First-principles data

BaZnOS (space group Cmcm)
functional: HSE06 with spin-orbit coupling where it matters, at 300 K
hole density-of-states effective mass (HSE06): 1.02 m₀

ZnTe (space group F-43m)
functional: HSE06 with spin-orbit coupling where it matters, at 300 K
hole density-of-states effective mass (HSE06): 0.73 m₀